First-principles data

| Formula | System | Functional | Remark | Result |
|---|---|---|---|---|
| gaseous InMe(OH)⁻ | anion of: hydroxo(methyl)indium | ωB97M-V//ωB97X-D3(BJ) | - | spin multiplicity of the lowest electronic state 1 |
| gaseous IrCl(cod) | cod: 1,5-cyclooctadiene | ωB97M-V//PBE0-D3(BJ) | - | ground-state spin multiplicity, M = 2S + 1 1 |
| gaseous Mn(iPr-amd)⁺ | cation of: (N,N'-diisopropylacetamidinato)manganese | ωB97M-V//ωB97X-D3(BJ) | - | spin multiplicity of the lowest electronic state 6 |
| gaseous [CuCl]2 | - | ωB97M-V//PBE0-D3(BJ) | - | ground-state spin multiplicity, M = 2S + 1 1 |
| gaseous Co(acac)Cl | acac: acetylacetonate | ωB97M-V//ωB97X-D3(BJ) | - | spin multiplicity M of the ground electronic state 4 |
| gaseous RuBr2(CO)2⁺ | cation of: dibromodicarbonylruthenium | ωB97M-V//ωB97X-D3(BJ) | a ground state's spin is unsure | spin multiplicity of the lowest electronic state 2 |
| gaseous Co(OMe)⁺ | cation of: methoxocobalt | ωB97M-V//ωB97X-D3(BJ) | - | spin multiplicity of the lowest electronic state 4 |
| gaseous NO2⁻ | anion of: nitrogen dioxide | ωB97M-V//ωB97X-D3(BJ) | - | spin multiplicity of the lowest electronic state 1 |
| gaseous GeClI | name: chloroiodogermylene | ωB97M-V//ωB97X-D3(BJ) | - | spin multiplicity of the lowest electronic state 1 |
| gaseous RuO2F2⁻ | anion of: difluorodioxoruthenium | ωB97M-V//ωB97X-D3(BJ) | - | spin multiplicity of the lowest electronic state 2 |
| gaseous Co(CO) | name: carbonylcobalt | ωB97M-V//ωB97X-D3(BJ) | spin-contaminated | spin multiplicity of the lowest electronic state 2 |
| gaseous MoCpH(CO)3 | - | ωB97M-V//PBE0-D3(BJ) | - | ground-state spin multiplicity, M = 2S + 1 1 |
| gaseous RuOF3⁺ | cation of: trifluorooxoruthenium | ωB97M-V//ωB97X-D3(BJ) | - | spin multiplicity of the lowest electronic state 3 |
| gaseous SiPh⁻ | anion of: phenylsilicon | ωB97M-V//ωB97X-D3(BJ) | - | spin multiplicity of the lowest electronic state 3 |
| gaseous NiCp2 | - | ωB97M-V//PBE0-D3(BJ) | - | ground-state spin multiplicity, M = 2S + 1 3 |
| gaseous RuI(CO)2⁺ | cation of: dicarbonyliodoruthenium | ωB97M-V//ωB97X-D3(BJ) | - | spin multiplicity of the lowest electronic state 1 |
| gaseous Ir(hfac)3 | hfac: hexafluoroacetylacetonato | ωB97M-V//PBE0-D3(BJ) | - | ground-state spin multiplicity, M = 2S + 1 1 |
| gaseous W(OSi(OSiH3)3)Cl4 | - | ωB97M-V//ωB97X-D3(BJ) | - | spin multiplicity M of the ground electronic state 2 |
| gaseous AlBr2 | - | ωB97M-V//PBE0-D3(BJ) | - | ground-state spin multiplicity, M = 2S + 1 2 |
| gaseous P(SH)2⁻ | anion of: bis(sulfanyl)phosphorus | ωB97M-V//ωB97X-D3(BJ) | - | spin multiplicity of the lowest electronic state 1 |
| gaseous Ru(NMe2)2⁺ | cation of: bis(dimethylamido)ruthenium | ωB97M-V//ωB97X-D3(BJ) | - | spin multiplicity of the lowest electronic state 2 |
| gaseous RhCl⁺ | cation of: rhodium monochloride | ωB97M-V//ωB97X-D3(BJ) | - | spin multiplicity of the lowest electronic state 4 |
| gaseous O3 | name: ozone | ωB97M-V//ωB97X-D3(BJ) | spin-contaminated | spin multiplicity of the lowest electronic state 1 |
| gaseous TaHCl⁻ | anion of: chlorohydridotantalum | ωB97M-V//ωB97X-D3(BJ) | a ground state's spin is unsure | spin multiplicity of the lowest electronic state 3 |
| gaseous Pd(iPr-amd)2 | iPr-amd: N,N'-diisopropylacetamidinato | ωB97M-V//PBE0-D3(BJ) | - | ground-state spin multiplicity, M = 2S + 1 1 |
| gaseous VCl⁻ | anion of: vanadium monochloride | ωB97M-V//ωB97X-D3(BJ) | - | spin multiplicity of the lowest electronic state 4 |
| gaseous Ir(Me-amd)(C2H4)2⁺ | cation of: (N,N'-dimethylacetamidinato)bis(ethylene)iridium | ωB97M-V//ωB97X-D3(BJ) | - | spin multiplicity of the lowest electronic state 2 |
| gaseous RuCl2(CO)3 | - | ωB97M-V//PBE0-D3(BJ) | - | spin multiplicity (2S + 1) of the lowest-energy spin state 1 |
| gaseous Mo(NMe2)3⁻ | anion of: tris(dimethylamido)molybdenum | ωB97M-V//ωB97X-D3(BJ) | - | spin multiplicity of the lowest electronic state 3 |
| gaseous W(CO)(NH3) | name: ammine(carbonyl)tungsten | ωB97M-V//ωB97X-D3(BJ) | - | spin multiplicity of the lowest electronic state 5 |
| gaseous CrOCl2⁺ | cation of: dichlorooxochromium | ωB97M-V//ωB97X-D3(BJ) | - | spin multiplicity of the lowest electronic state 2 |
| gaseous Ru(C2H5)Cp(CO)2 | - | ωB97M-V//PBE0-D3(BJ) | - | spin multiplicity (2S + 1) of the lowest-energy spin state 1 |